[rev-vdW-DF2] SiH2CH3(ads) → SiHCH3(ads) + H(ads) on Si-terminated C54-phase TiSi2(111) (remark: this method missed its lab check): activation barrier from the adsorbed reactant = 0.29 eV
[rev-vdW-DF2] *CH3CH(CH2)CH3 → *CH3C(CH2)CH3 + *H on Al3Ti(110) (Al-terminated) (remark: this method missed its lab check): activation barrier from the adsorbed reactant = 1.00 eV
[rev-vdW-DF2] dissociation of adsorbed CH3CH into adsorbed CH3C and H on Rh(111) (remark: this method missed its lab check): activation barrier from the adsorbed reactant = 0.02 eV
[r2SCAN+rVV10//rev-vdW-DF2] COOH* dissociation into CO* + OH* on the nitrogen-terminated (10-11) surface of ε-TaN (remark: the same calculation in rev-vdW-DF2 missed its lab check): activation barrier from the adsorbed reactant = 0.67 eV
[optB88-vdW//rev-vdW-DF2] surface reaction pentane-2,4-dionate(a) → CH3C(O)CHC(CH2)O(a) + H(a) over Al/Ir-terminated IrAl(110), acac: acetylacetonate (remark: the same calculation in rev-vdW-DF2 missed its lab check): activation barrier from the adsorbed reactant = 0.67 eV
[RPBE//rev-vdW-DF2] Mo(NH2)Cl4* → MoCl4* + NH2* on the Mo/N-terminated β-Mo2N(001) surface: activation barrier from the adsorbed reactant = 0.96 eV
[r2SCAN+rVV10//rev-vdW-DF2] dissociation of adsorbed AlHI into AlH* and I* on Al-terminated θ-CuAl2(001) (remark: the same calculation in rev-vdW-DF2 missed its lab check): activation barrier from the adsorbed reactant = 0.28 eV
[rev-vdW-DF2] H loss from cyclo[CH2CH2CH2CH2CHCH]* to the surface, giving cyclo[CH2CH2CH2CHCHCH]* + H*, on N/Ti-terminated TiN(100) (remark: this method missed its lab check): activation barrier from the adsorbed reactant = 1.23 eV, energy of the transition state relative to the gas-phase reactant = 0.56 eV
[rev-vdW-DF2] C2H6* → 2 CH3* on Ru(10-15) (remark: this method missed its lab check): activation barrier from the adsorbed reactant = 1.47 eV, energy of the transition state relative to the gas-phase reactant = 0.99 eV
[rev-vdW-DF2] reaction Mo((CH3)3CN)2(N(CH3)2)2* → Mo((CH3)3CN)2(CH3NCH2)(N(CH3)2)* + H* on Mo(110) precovered with 1.7 N(CH3)2 per nm², 1.75 nm² cell (remark: this method missed its lab check on clean surfaces' barriers): activation barrier from the adsorbed reactant = 0.49 eV, energy of the transition state relative to the gas-phase reactant = -3.59 eV, energy of the transition state less that on the clean surface, both relative to the gas = 0.67 eV
[rev-vdW-DF2] reaction Ir(EtCp)(chd)* → Ir(cyclo[C(CHCH3)CHCHCHCH])(chd)* + H* on Ir(211) precovered with 7.7 O per nm², 1.82 nm² cell, chd: 1,3-cyclohexadiene (remark: this method missed its lab check on clean surfaces' barriers; DFT didn't follow the whole path): activation barrier from the adsorbed reactant = 0.63 eV, energy of the transition state relative to the gas-phase reactant = -1.31 eV
[RPBE//rev-vdW-DF2] PH2_ad → PH_ad + H_ad on PtSi (011) (Si-terminated, axes b < a < c) (remark: the barrier may be too low, as DFT didn't follow the whole path): activation barrier from the adsorbed reactant = 0.99 eV